[hybrid DFT (HSE06)] Mg2SeS in R-3m: magnetization M = 0.00 μ_B/atom
[DFT (PBEsol)] PtO in P42/mmc, interstitial N: binding energy of an extra nitrogen atom to the host lattice = -2.94 eV, relaxation volume of one N interstitial = 12.6 Å³, net cell magnetic moment change ΔM for one added N atom = 0.00 μ_B
[DFT (r2SCAN)] CaTiF5 in C2/c: modulus of rigidity = 31 GPa, Young's modulus = 82 GPa
[DFT (r2SCAN)] HfTi in Cmcm (remark: the magnetic order is undecided): maximum atomic magnetic moment μ_max = 0.20 μ_B, J_s = 0.05 T, abs(P(E_F)) = 9 %, energy by which FM order is favored over the best competing order = 2 meV per magnetic atom
[G0W0@r2SCAN] TlAsO2 in Cc: theoretical E_g^G₀W₀ = 3.78 eV
[DFT (r2SCAN)] ordered Mg0.125Zn0.875O in Cm, (010) facet: γ_surf = 1.68 J m⁻²
[r2SCAN+rVV10] Cs2Th3Te6 in C2/m: modulus of rigidity = 13 GPa, Young's modulus = 33 GPa
[r2SCAN+rVV10] Pb2CdBr6 in P-31m: bulk modulus B = 17 GPa